First-principles data

SiH₂I₂ on the Si-terminated RhSi(011) surface (MnP type, axes b < a < c) with a precoverage of 15.2 F per nm², cell cross-section 1.58 nm^2
functional: RPBE//rev-vdW-DF2
remark: the same calculation in rev-vdW-DF2 missed its lab check on clean surfaces; the surface itself rearranges; the layer rearranges into a lower form than its reference; an adsorbed state may be short-lived; it may split as it lands; the layer has a lower arrangement that the search missed; may include a further rebuilding of the surface; the layer is metastable; it binds differently on the clean surface
adsorption energy difference from the bare surface (positive if weaker): -0.13 eV

Al(CH₃)₂Cl adsorbate on the aluminum-terminated (110) face of Al₃Ti already covered by 17.1 additional aluminum atoms per square nanometer, cell cross-section 1.4 nm^2
functional: RPBE//rev-vdW-DF2
remark: the same calculation in rev-vdW-DF2 missed its lab check on clean surfaces; an adsorbate has partly split; an adsorbed state may be short-lived
adsorption energy difference from the bare surface (positive if weaker): -0.02 eV

CH₃O-precovered (7.8 nm⁻²), Si-terminated NbSi₂(101̄2) with adsorbed SiH₃SiHSiH₃, cell cross-section 1.53 nm^2
functional: rev-vdW-DF2
remark: this method missed its lab check on clean surfaces; the surface itself rearranges; the layer rearranges into a higher form than its reference, and a lower one may exist; an adsorbed state may be short-lived
adsorption energy difference from the bare surface (positive if weaker): 2.29 eV

MoO₂(C5H7O2)2 on the Mo(110) surface precovered with 14.3 Zn per nm², 1.75 nm² cell, acac: acetylacetonate
functional: r2SCAN+rVV10//rev-vdW-DF2
remark: the same calculation in rev-vdW-DF2 missed its lab check on clean surfaces; an adsorbed state may be short-lived; it binds differently on the clean surface
adsorption energy difference from the bare surface (positive if weaker): 4.29 eV

Ti(CH₃)Cl₃ on the Si-terminated TiSi₂(111) slab (Strukturbericht C54, initial I adatom density 5.9 per nm²), cell cross-section 1.36 nm^2
functional: RPBE//rev-vdW-DF2
remark: the same calculation in rev-vdW-DF2 missed its lab check on clean surfaces; an adsorbed state may be short-lived; the layer has a lower arrangement that the search missed; it binds differently on the clean surface
adsorption energy difference from the bare surface (positive if weaker): 0.38 eV

H₂O on (0001)-oriented ruthenium with a preadsorbed MeCp density of 1.9 × 10¹⁴ cm⁻², cell cross-section 1.59 nm^2
functional: RPBE//rev-vdW-DF2
remark: the same calculation in rev-vdW-DF2 missed its lab check on clean surfaces; the clean surface's cell may differ in width
adsorption energy difference from the bare surface (positive if weaker): 0.13 eV

WOF4 adsorbed on Si-terminated tetragonal WSi2(112) precovered with 6.4 Cl per nm², 1.24 nm² cell
functional: rev-vdW-DF2
remark: this method missed its lab check on clean surfaces; the surface itself rearranges; the layer has a lower arrangement that the search missed; may include a further rebuilding of the surface; it binds differently on the clean surface
adsorption energy difference from the bare surface (positive if weaker): 0.08 eV

AlH3(N(CH3)3) adsorbed on Al-terminated θ-CuAl2(001) precovered with 1.1 hfac per nm², 1.83 nm² cell, hfac: hexafluoroacetylacetonate
functional: optB88-vdW//rev-vdW-DF2
remark: the same calculation in rev-vdW-DF2 missed its lab check on clean surfaces; the clean surface's cell may differ in width
adsorption energy difference from the bare surface (positive if weaker): -0.25 eV

CH₃(ad) on an Ir(111) slab preloaded with 1.9 acac ligands per nm², 1.61 nm² cell, acac: acetylacetonate
functional: optB88-vdW//rev-vdW-DF2
remark: the same calculation in rev-vdW-DF2 missed its lab check on clean surfaces; the clean surface's cell may differ in width
adsorption energy difference from the bare surface (positive if weaker): -0.02 eV

adsorbed NH₂NH on Rh(211) bearing 1.7 preadsorbed 1,1,1,5,5,5-hexafluoroacetylacetonate (hfac) groups per nm², 1.78 nm² cell, hfac: hexafluoroacetylacetonate
functional: rev-vdW-DF2
remark: this method missed its lab check on clean surfaces; the layer rearranges into a higher form than its reference, and a lower one may exist; the layer has a lower arrangement that the search missed; the search may have missed a lower arrangement of the layer; the clean surface's cell may differ in width
adsorption energy difference from the bare surface (positive if weaker): -0.12 eV

SiH₃CH₃ on silicon-terminated CoSi₂(111) with a pre-existing acetylacetonate (acac) coverage of 3.4 per nm², 1.49 nm² cell, acac: acetylacetonate
functional: rev-vdW-DF2
remark: this method missed its lab check on clean surfaces; the surface itself rearranges; the layer has a lower arrangement that the search missed; the clean surface's cell may differ in width
adsorption energy difference from the bare surface (positive if weaker): 0.18 eV

SiH₂CH₃* on acac-precovered NiSi(111) (mixed Ni–Si termination, 1.9 acac ligands/nm²), 1.54 nm² cell, acac: acetylacetonate
functional: optB88-vdW//rev-vdW-DF2
remark: the same calculation in rev-vdW-DF2 missed its lab check on clean surfaces; the clean surface's cell may differ in width
adsorption energy difference from the bare surface (positive if weaker): 0.21 eV

SiHCl3 adsorbed on Si-terminated tetragonal MoSi2(112) precovered with 19.4 Mo per nm², 1.24 nm² cell
functional: optB88-vdW//rev-vdW-DF2
remark: the same calculation in rev-vdW-DF2 missed its lab check on clean surfaces; an adsorbed state may be short-lived; it may split as it lands; it binds differently on the clean surface
adsorption energy difference from the bare surface (positive if weaker): -0.72 eV

SiHCl3 adsorbed on Si-terminated Mo3Si(110) precovered with 14.8 F per nm², 1.35 nm² cell
functional: r2SCAN+rVV10//rev-vdW-DF2
remark: the same calculation in rev-vdW-DF2 missed its lab check on clean surfaces; the surface itself rearranges; the layer rearranges into a lower form than its reference; may include a further rebuilding of the surface; it binds differently on the clean surface
adsorption energy difference from the bare surface (positive if weaker): 0.16 eV

TaCl₅ adsorbed on Si-terminated TaSi₂(101̄2) precovered with 13.8 H per nm², cell cross-section 1.53 nm^2
functional: RPBE//rev-vdW-DF2
remark: the same calculation in rev-vdW-DF2 missed its lab check on clean surfaces; the clean surface was searched harder than the layer; it binds differently on the clean surface
adsorption energy difference from the bare surface (positive if weaker): 0.21 eV

Al(CH₃)₂* on Al-terminated RuAl(100) at a preadsorbed EtCp coverage of 2.5 nm⁻², cell cross-section 1.61 nm^2
functional: r2SCAN+rVV10//rev-vdW-DF2
remark: the same calculation in rev-vdW-DF2 missed its lab check on clean surfaces; the layer rearranges into a higher form than its reference, and a lower one may exist; an adsorbed state may be short-lived; the search may have missed a lower arrangement of the layer; the clean surface's cell may differ in width
adsorption energy difference from the bare surface (positive if weaker): 0.52 eV